DFT results

| crystal | functional | remark | result | observed |
|---|---|---|---|---|
| YN(100)/SrTiO3(100) heterointerface | r2SCAN+rVV10 with HSE06 band edges | - | valence band offset E_v(YN) − E_v(SrTiO3) 1.57 eV; conduction band offset E_c(YN) − E_c(SrTiO3) -0.703 eV | - |
| ZnTe(110)/hexagonal BN(0001) heterointerface, coincidence cell 2 | r2SCAN+rVV10 with HSE06 band edges | - | valence band offset E_v(ZnTe) − E_v(BN) 1.43 eV; conduction band offset E_c(ZnTe) − E_c(BN) -2.05 eV | - |
| P63/mmc MoS2(0001) on I4/mcm SrS2(112) | r2SCAN+rVV10 with HSE06 band edges | - | valence band offset E_v(MoS2) − E_v(SrS2) -0.703 eV; conduction band offset E_c(MoS2) − E_c(SrS2) -1.63 eV | - |
| BaTiSi3O9(11-20)/SiSe2(100) heterointerface | r2SCAN+rVV10 with HSE06 band edges | - | valence band offset E_v(BaTiSi3O9) − E_v(SiSe2) -2.46 eV; conduction band offset E_c(BaTiSi3O9) − E_c(SiSe2) -0.0525 eV | - |
| CaAgAs(0001)/hexagonal MoTe2(0001) heterointerface | r2SCAN+rVV10 with HSE06 band edges | - | valence band offset E_v(CaAgAs) − E_v(MoTe2) 1.27 eV | - |
| Ag2SiO3(001)/Li3Sb(100) heterointerface | r2SCAN+rVV10 with HSE06 band edges | - | valence band offset E_v(Ag2SiO3) − E_v(Li3Sb) -1.67 eV; conduction band offset E_c(Ag2SiO3) − E_c(Li3Sb) -0.680 eV | - |
| NaErS2(10-14)/Ag2ZnSnS4(001) heterointerface | r2SCAN+rVV10 with HSE06 band edges | 4f levels left out | valence band offset E_v(NaErS2) − E_v(Ag2ZnSnS4) -0.406 eV; conduction band offset E_c(NaErS2) − E_c(Ag2ZnSnS4) 1.41 eV | - |
| Y2GeO5(110)/tetragonal HfO2(001) heterointerface | r2SCAN+rVV10 with HSE06 band edges | - | valence band offset E_v(Y2GeO5) − E_v(HfO2) 0.317 eV; conduction band offset E_c(Y2GeO5) − E_c(HfO2) -0.126 eV | - |
| Ge(110)/SrHfO3(010) heterointerface, coincidence cell 4 | r2SCAN+rVV10 with HSE06 band edges | - | valence band offset E_v(Ge) − E_v(SrHfO3) 3.61 eV; conduction band offset E_c(Ge) − E_c(SrHfO3) -1.46 eV | the interface of SrHfO3 with Ge: valence band offset 3.27 eV (Ge's edge is the higher) |
| FeP2(101)/SrTiO3(100) heterointerface | r2SCAN+rVV10 with HSE06 band edges | - | valence band offset E_v(FeP2) − E_v(SrTiO3) 2.02 eV; conduction band offset E_c(FeP2) − E_c(SrTiO3) 0.294 eV | - |
| BaZrN2(001)/Na2PtO2(010) heterointerface | r2SCAN+rVV10 with HSE06 band edges | - | valence band offset E_v(BaZrN2) − E_v(Na2PtO2) 1.03 eV; conduction band offset E_c(BaZrN2) − E_c(Na2PtO2) -0.177 eV | - |
| GeS2(001)/Si(111) heterointerface | r2SCAN+rVV10 with HSE06 band edges | - | valence band offset E_v(GeS2) − E_v(Si) -0.760 eV; conduction band offset E_c(GeS2) − E_c(Si) 1.58 eV | - |
| YF3(010)/cubic ZrO2(110) heterointerface | r2SCAN+rVV10 with HSE06 band edges | - | valence band offset E_v(YF3) − E_v(ZrO2) -3.44 eV; conduction band offset E_c(YF3) − E_c(ZrO2) 1.88 eV | - |
| P63/mmc SrAgP(10-10) on F-43m GaAs(111)A, fit 3 | r2SCAN+rVV10 with HSE06 band edges | - | valence band offset E_v(SrAgP) − E_v(GaAs) 0.776 eV; conduction band offset E_c(SrAgP) − E_c(GaAs) 0.413 eV | - |
| ZnTe(110)/TiO2(101) (I4_1/amd) heterointerface | r2SCAN+rVV10 with HSE06 band edges | - | valence band offset E_v(ZnTe) − E_v(TiO2) 2.89 eV; conduction band offset E_c(ZnTe) − E_c(TiO2) 1.33 eV | - |
| rhombohedral LaAlO3(11-20)/TiNiSn(110) heterointerface | r2SCAN+rVV10 with HSE06 band edges | - | valence band offset E_v(LaAlO3) − E_v(TiNiSn) -3.73 eV; conduction band offset E_c(LaAlO3) − E_c(TiNiSn) 0.915 eV | - |
| P-62m CaAgP(10-10) on Pnma SrZnO2(101) | r2SCAN+rVV10 with HSE06 band edges | - | valence band offset E_v(CaAgP) − E_v(SrZnO2) 2.78 eV; conduction band offset E_c(CaAgP) − E_c(SrZnO2) -0.930 eV | - |
| TiO2(112) (I4_1/amd)/SrWO4(001) heterointerface | r2SCAN+rVV10 with HSE06 band edges | - | valence band offset E_v(TiO2) − E_v(SrWO4) 0.761 eV; conduction band offset E_c(TiO2) − E_c(SrWO4) -1.60 eV | - |
| InPS4(100)/InP(100) heterointerface | r2SCAN+rVV10 with HSE06 band edges | - | valence band offset E_v(InPS4) − E_v(InP) -1.07 eV; conduction band offset E_c(InPS4) − E_c(InP) 1.01 eV | - |
| R3m MoS2(0001) on P4/nmm BiOCl(001) | r2SCAN+rVV10 with HSE06 band edges | - | valence band offset E_v(MoS2) − E_v(BiOCl) 2.48 eV; conduction band offset E_c(MoS2) − E_c(BiOCl) 0.527 eV | - |
| Th3N4(0001)/GaAs(111)B heterointerface | r2SCAN+rVV10 with HSE06 band edges | - | valence band offset E_v(Th3N4) − E_v(GaAs) -0.545 eV; conduction band offset E_c(Th3N4) − E_c(GaAs) 0.384 eV | - |
| P-4m2 AlInP2(100) [zincblende (110)] on R-3m RbTmS2(10-14) | r2SCAN+rVV10 with HSE06 band edges | 4f levels left out | valence band offset E_v(AlInP2) − E_v(RbTmS2) 0.747 eV; conduction band offset E_c(AlInP2) − E_c(RbTmS2) -0.249 eV | - |
| LiCoO2(10-14)/FeP2(101) heterointerface | r2SCAN+rVV10 with HSE06 band edges | - | valence band offset E_v(LiCoO2) − E_v(FeP2) -1.49 eV; conduction band offset E_c(LiCoO2) − E_c(FeP2) 1.14 eV | - |
| Sr3Ti2O7(001)/KCl(100) heterointerface | r2SCAN+rVV10 with HSE06 band edges | - | valence band offset E_v(Sr3Ti2O7) − E_v(KCl) 2.30 eV; conduction band offset E_c(Sr3Ti2O7) − E_c(KCl) -0.840 eV | - |